DFT results

Calculations on orthorhombic Bi2CsCl7 [#65] with r2SCAN+rVV10 yield a normalized first moment of the occupied Cl 3p projected density of states about the VBM of -1.91 eV.
Calculations on orthorhombic UAuRbSeS2 [#63] with r2SCAN+rVV10 yield a normalized first moment of the occupied U 5f projected density of states about the VBM of -0.81 eV, a number of electrons in occupied 4p states per Se atom of 4.6, a normalized first moment of the occupied Se 4p projected density of states about the VBM of -3.07 eV, a number of electrons in occupied 3p states per S atom of 4.6 and a normalized first moment of the occupied S 3p projected density of states about the VBM of -3.19 eV.